DFT results

a-GaZnO (Ga:Zn = 5:1), O atom (bonded to 3 Ga at 1.81 to 2.09 Å), quenched, defect-free, sample ID 6
functional: r2SCAN meta-GGA
remark: such values missed their lab check; a learned potential made the glass
quadrupole coupling C_Q of ¹⁷O: 4.01 MHz
field-gradient asymmetry η: 0.54

amorphous In-Ga-Zn oxide (In:Ga:Zn = 5:1:6), Zn atom (with a share of the trapped electrons; neighbours O at 1.87, 2.04 and 2.10 Å; nearest metal In at 2.52 Å; 3.88 Å from the defect) at interstitial H (charge -1; as a hydroxyl; nearest metals Zn at 2.3 Å, Zn at 2.6 Å, In at 2.7 Å, In at 2.9 Å and In at 2.9 Å)
functional: HSE06 on r2SCAN geometries
remark: such values missed their lab check; a learned potential made the glass; it may ionize in a larger cell; metals trap two of the electrons, and in HSE06 such forms are almost never as stable as charge +1; includes a lasting rearrangement of the glass
quadrupole coupling C_Q of ⁶⁷Zn: -23.5 MHz
field-gradient asymmetry η: 0.71

wurtzite AlN, tungsten dopant on an aluminum site, charge -1, spin 2, about Cs symmetry, nucleus: N with 3 Al at 1.83 to 1.86 Å and 1 W at 2.16 Å, 2.16 Å from the atom with the most spin, mean of 2 alike
functional: r2SCAN on HSE06 geometries
remark: sensitive to the k-mesh; the sign means little, as η is near 1
quadrupole coupling eQVzz/h of ¹⁴N: -0.34 MHz

a-InGaO (In:Ga = 1:1), O atom (bonded to 2 In and 1 Ga; 3.40 Å from the defect) at interstitial H (charge -1; as H on metal; nearest metals In at 1.8 Å, In at 2.2 Å, In at 2.5 Å, Ga at 3.0 Å and Ga at 3.2 Å)
functional: r2SCAN meta-GGA
remark: such values missed their lab check; a learned potential made the glass; usually not the lowest form at this charge
quadrupole coupling C_Q of ¹⁷O: 5.25 MHz
field-gradient asymmetry η: 0.59

NbCl5 adsorbed on TiN(111), with a full layer of NH in the places of the next N, coverage 1.08 per nm², intact
functional: r2SCAN+rVV10
remark: an idealized termination
net Bader charge on the adsorbate: -0.78 e
work function change on adsorption: 2.42 eV
magnitude of the adsorbate's Hirshfeld spin moment: 0.90 μB

amorphous InGaZnO4, metal with a share of the trapped electrons at interstitial H (charge -1; with two electrons trapped on metals)
functional: LAK on r2SCAN geometries
remark: such values missed their lab check; a learned potential made the glass; some sites may ionize in a larger cell; some sites aren't minima in HSE06; most sites include a lasting rearrangement of the glass; most sites are probably less stable than at charge +1
size of the quadrupole coupling C_Q of ⁶⁷Zn (mean over 24 sites where that is Zn): 23.4 MHz
size of the quadrupole coupling C_Q of ⁶⁷Zn (lowest of 24 sites where that is Zn): 13.1 MHz
size of the quadrupole coupling C_Q of ⁶⁷Zn (highest of 24 sites where that is Zn): 48.3 MHz
scatter (1σ) of the size of the quadrupole coupling C_Q of ⁶⁷Zn (over 24 sites where that is Zn): 8.6 MHz
size of the quadrupole coupling C_Q of ⁶⁷Zn (mean over the 20 sites where it's bonded to 3 O): 23.5 MHz

ligand exchange reaction [GeF(H₂O)₂]⁺ + F⁻ → [GeF₂(H₂O)] + H₂O in water
functional: ωB97M-V/SMD//B3LYP-D4 with no outer waters
remark: this method missed its lab check; the method's mean absolute error on like measurements is 9.3 log units
log10 of the binding constant at 25 °C: 24.1
standard Gibbs energy of reaction at 25 °C: -137.8 kJ/mol

ClF₃/hydroxylated m-HfO₂(001), bridging OH density 7.6 nm⁻², molecularly adsorbed at 0.95 per nm²
functional: rev-vdW-DF2//r2SCAN+rVV10
remark: not checked against measurements; partly dissociated, with a bond stretched by over 18%; at best metastable, as a reacted form is lower in r2SCAN+rVV10
adsorption energy (negative if bound): -1.14 eV

β-Ga₂O₃, pair made of a titanium dopant on a gallium site and a silicon dopant on a gallium site, charge +1, spin 1/2, on the Ga site with 4 O at a mean 1.84 Å and the Ga site with 6 O at a mean 2.00 Å, about Cs symmetry, nucleus: Ti with 6 O at 1.96 to 2.14 Å, part of the defect and with the most spin
functional: HSE06 hybrid DFT
remark: transition-metal guests' couplings missed their lab check; much of the isotropic part may be the PAW potential's error; the orbital term is left out, and may be large
principal ⁴⁷Ti hyperfine value (smallest in size): 16.0 MHz
principal ⁴⁷Ti hyperfine value (middle in size): 28.1 MHz
principal ⁴⁷Ti hyperfine value (largest in size): 74.2 MHz
core-polarization part of the isotropic ⁴⁷Ti hyperfine coupling: 61.0 MHz

Al(CH₃CH(CH₂)CH₃)Cl₂* → AlCl₂* + CH₃CH(CH₂)CH₃* over the Al/Ru-terminated RuAl (110) surface
functional: optB88-vdW//rev-vdW-DF2
remark: the same calculation in rev-vdW-DF2 missed its lab check
activation barrier from the adsorbed reactant: 0.59 eV
energy of the transition state relative to the gas-phase reactant: -1.99 eV

interstitial Nb solute atom in hydrogen-containing amorphous silicon nitride (SiN:H, 20% H), charge state q = +4, lowest-energy site per supercell, averaged over supercells
functional: r2SCAN meta-GGA
remark: this method missed its lab check; the glass is a bond-switching model; the guest binds to a flaw of the glass in some cells
distance from Nb to its nearest atom: 1.96 Å

S diffusion along the coincidence interface of Ir(111) with two sheets of graphene, cell matching 13:16, misorientation 13.9°, strain on graphene -0.5%/-0.5%
functional: RPBE+D4
remark: the same calculation in r2SCAN missed its lab check; an idealized interface
energy of the substitutional S above the most stable state of S there: 1.28 eV
energy of the S interstitial or interstitialcy above the most stable state of S there: 0.00 eV

clean Ge(100)-p(2×2) surface with asymmetric dimers, C atom (bonded to O and Co; one of 2 alike) of intact adsorbed CoCp(CO)2, adsorbed at a surface density of 0.78 × 10¹⁴ per cm²
functional: PBEsol ΔSCF on r2SCAN+rVV10 geometries
remark: not checked against measurements; less sure, as electrons probably drifted into a level that the hole pulls down
core-level C 1s binding-energy shift (relative to C bonded to O and Co in gaseous CoCp(CO)2): -0.39 eV

isolated (0001)-oriented La₂O₃ film with 4 cation layers, taken from the hexagonal P-3m1 structure, 3.9 × 3.9 × 6.1 Å cell setting, 2×2 lateral supercell, uptake of 1 NH₃ per 53 Å² of each surface
functional: LDA on r2SCAN+rVV10 geometries
remark: not checked against measurements; sensitive to the arrangement of H
magnitude of the difference between its faces' vacuum levels: 0.00 eV

symmetric-dimer (2×1) reconstruction of bare diamond(100), etch step NF3(g) → F (on 1 C) + NF2 (near the surface, with no covalent bond to it) (NF3 breaking its N-F bond), supercell cross-section 1.01 nm²
functional: r2SCAN+rVV10
remark: not checked against measurements; a structure isn't fully relaxed; r2SCAN+rVV10's magnetism here may be an artefact
reaction energy (from the separated reactants to the product): -2.14 eV

GaN(101̄0) with coadsorbed NH₂ and H, one on each first-layer Ga and N atom, respectively, surface Ga atom (bonded to 3 N, and to S of the adsorbate; 1.8 Å below the adsorbate-free surface's top heavy atom) beside the adsorbed product of the step NH2* + H2S → SH* + NH3, adsorbed at a surface density of 1.01 × 10¹⁴ per cm²
functional: r2SCAN+rVV10
remark: the product may have lower forms
shortest bond length Ga-N: 1.94 Å
longest bond length Ga-N: 1.95 Å
bond length Ga-S (to the adsorbate): 2.26 Å

aqueous Si(NH₂)(OH)₂-OSiH₃ + H₃PO₄ reaction (Si–O cleavage, silicon oxynitride cluster model), 3 extra explicit H2O, [etchant] = 1 M, associative alternative to the lowest pathway found
functional: ωB97M-V/C-PCM//B3LYP-D4
remark: this method missed its lab check; rough, as a constrained structure stands in for a saddle
Gibbs energy barrier at 25 °C (largest rise from the reactants or any minimum reached first): 68.2 kJ/mol

orthorhombic TiSi₂ (Cmcm, No. 63), antimony dopant on a titanium site, rich limits from the elemental reference phases or the onset of spontaneous vacancy formation, neglecting secondary compound phases
functional: optB86b-vdW on r2SCAN geometries
remark: not checked against measurements
solution energy (Ti-rich, Sb from bulk Sb): 6.16 eV
solution energy (Si-rich, Sb from bulk Sb): 4.46 eV

amorphous Al2O3 with 7.2 OH per nm², C atom (bonded to H, 2 C and Hf; one of 8 alike) of intact adsorbed Hf(MeCp)2Me(OMe), coverage 0.45 per nm²
functional: r2SCAN ΔSCF on r2SCAN+rVV10 geometries
remark: not checked against measurements; one small patch, and a learned potential made the glass; the surface is metastable, as it has a lower form; a bond of the surface opens
core-level C 1s binding-energy shift (relative to C bonded to H, 2 C and Hf in gaseous Hf(MeCp)2Me(OMe), a mean over 8 such atoms): -0.38 eV
initial-state part of the C 1s shift (relative to C bonded to H, 2 C and Hf in gaseous Hf(MeCp)2Me(OMe), a mean over 8 such atoms): 0.23 eV
final-state (screening) part of the C 1s shift (relative to C bonded to H, 2 C and Hf in gaseous Hf(MeCp)2Me(OMe), a mean over 8 such atoms): -0.61 eV

a single Pt adatom at an A step (with a square microfacet) of Ag(111)
functional: transition-state theory on r2SCAN+rVV10
remark: this method missed its lab check on barriers; the adatom is metastable, as it's lower once it enters or rearranges the surface; only a scale, as the barrier is under 3 kT
rate per path of hopping on the terrace (250 °C): 1.5e+11 s⁻¹
rate per path of hopping on the terrace (400 °C): 2.4e+11 s⁻¹

the aqueous equilibrium [Ni(C3H4N2)2(H2O)4]²⁺ + C3H4N2 ⇌ [Ni(C3H4N2)3(H2O)3]²⁺ + H2O, ligand, in any protonation state: imidazole
functional: LC-ωPBE-D3(BJ)/SMD//B3LYP-D4 with no outer waters
remark: the same calculation in ωB97M-V/SMD missed its lab check; the method's mean absolute error on like measurements is 10.4 log units
log10 of the binding constant at 25 °C: 2.9

interfacial Cr in the Rh(111)/Si₃N₄(0001) coincidence interface (beta polymorph of Si₃N₄), one impurity atom per 1.56 nm², near-coincidence match of 25:3 surface cells, in-plane rotation 30°, misfit accommodated by straining Si₃N₄ 2% and 2%
functional: RPBE
remark: the same calculation in r2SCAN missed its lab check; an idealized interface, with no sites tried inside the Si3N4; the fracture surfaces are metastable
Rice-Wang change in the work of separation per solute atom (negative if embrittling) (solute on the Rh fracture surface): -0.02 eV

V_N near the Al₀.₅Ga₀.₅N/GaN(0001) interface, with the Al₀.₅Ga₀.₅N pseudomorphic, 3.6-Å depth in GaN relative to interface 2, (0001̄) (N-polar) GaN face adjoining Al₀.₅Ga₀.₅N, bonded to 4 Ga atoms
functional: TASK
remark: one site in one model; the same calculation in HSE06 missed its lab check
effective correlation energy U (charge +2): -0.19 eV
effective correlation energy U (charge +1): 2.81 eV
effective correlation energy U (charge 0): 0.05 eV

hydroxylated w-ZnO(0001) with a bridging OH coverage of 5.6 nm⁻², C atom (in C5H13InNO; bonded to 3 H and N; one of 2 alike) of the adsorbed product of the step O-InMe(dmp)* + H2O → O-In(OH)(dmp)* + CH4 (earlier: InMe2(dmp) binds at O-H and loses Me as CH4; dmp = 3-dimethylaminopropyl), adsorbed at a surface density of 0.92 × 10¹⁴ per cm²
functional: PBEsol ΔSCF on r2SCAN+rVV10 geometries
remark: its lab check passed, but had no case like this; the slab has an unscreened polarization field; the slab's own field lowers the top's lines by roughly 0.2 eV against the substrate's; the product may have lower forms
core-level C 1s binding energy (from the vacuum level of the adsorbate-free surface, calibrated to one measured line): 289.26 eV

Cl-covered Rh(100) at a coverage of 3.5 Cl atoms/nm², starting from the clean surface, reaction 1/2 Cl2(g) → Cl(surface), 1.15 nm^2 surface supercell
functional: RPBE//r2SCAN+rVV10
remark: r2SCAN+rVV10 missed its lab check
mean reaction energy (from zero up to this coverage): -1.80 eV
mean reaction energy (from 0.9 per nm² up to this coverage): -1.79 eV

Cu2Al3 (P-3m1), free-standing 2.91 nm thick (10-10) film, 25 atomic layers, both faces Al-terminated
functional: RPBE on rescaled r2SCAN geometries
density of states at the Fermi level: 0.321 states/(eV atom)

clean (110) surface of molybdenum, band of the in-plane vibration of H bonded to three Mo (mixed with the up-and-down vibration of H bonded to three Mo; the 3rd highest in wavenumber of 3 such; one mode per cell) at the reacting site after the step SiH2* → SiH* + H* (earlier: SiH4 dissociates at its bond to H, then the fragment gives H to the face), supercell cross-section 1.1 nm²
functional: r2SCAN+rVV10
remark: the product may have lower forms
share of the named motion in the band: 67 %

RhSi (Pnma), interstitial P, most stable site, P taken from PH3 with release of H2
functional: r2SCAN+rVV10 on rescaled r2SCAN geometries
remark: not checked against measurements; the lowest interstitial has a host atom off its site, which may take a high barrier to reach; in the undisturbed crystal it would dissolve less, bind to vacancies more strongly and perhaps move faster
solution energy (without zero-point energy): 2.38 eV
solution energy (with zero-point energy from r2SCAN): 2.19 eV

the reactant complex of the gas-phase ligand exchange Ru(acac)2(CO)2 + AlH3 → RuH(acac)(CO)2 + AlH2(acac), singlet; acac: acetylacetonate
functional: ωB97X-D3(BJ)
Al-O distance (bond that the reaction forms): 1.95 Å
Al-O Mayer bond order (bond that the reaction forms): 0.45

freestanding 1T-ZrS₂ monolayer with one N adatom
functional: HSE06 hybrid DFT
remark: the same atoms are lower as another defect; such sites, shapes and spins missed their lab check
net spin moment (charge +1): 0.0 μB
distance from the N atom to its nearest neighbour, S (charge +1): 1.75 Å
height of the N atom above the sheet's outer atomic plane (charge +1): 0.50 Å
Bader charge of the N atom (charge +1): -1.05 e
net spin moment (charge 0): 1 μB
distance from the N atom to its nearest neighbour, S (charge 0): 1.63 Å

a-InGaO (In:Ga = 3:1), O atom (neighbours In at 2.13 Å (which has 6 O), In at 2.17 Å (5 O), In at 2.19 Å (5 O), In at 2.27 Å (6 O); 3.29 Å from the defect) at an O vacancy with one H 3.2 Å away (charge 0; as H on metal; the missing O was bonded to 4 In; the metals nearest to the vacant site are In at 1.9 Å, In at 2.0 Å, In at 2.4 Å, In at 3.8 Å and In at 3.8 Å)
functional: r2SCAN meta-GGA
remark: not checked against measurements; a learned potential made the glass; it may ionize in a larger cell; this form is never the stable one in HSE06
isotropic ¹⁷O hyperfine coupling: -48.3 MHz
principal ¹⁷O hyperfine value (smallest in size): -41.6 MHz
principal ¹⁷O hyperfine value (middle in size): -41.8 MHz
principal ¹⁷O hyperfine value (largest in size): -61.5 MHz

non-polar orthorhombic (Pbcn) Hf0.5Zr0.5O2 with Ba on 6.25% of the cation sites and Ta on 12.5% of the cation sites, stress-free, one quasi-random Hf13Zr13Ta4Ba2O64 cell
functional: r2SCAN meta-GGA
remark: not checked against measurements
calculated band gap (counting any defect levels): 4.15 eV